DFT results

Calculations on the (211) surface of Cd2SnGeP4 in I-4 with DFT-r2SCAN yield a surface energy γ of 0.75 J/m². With DFT-PBEsol, we obtain for LaMgBi2 in P4/nmm a net spin moment of 0.00 Bohr magnetons per atom.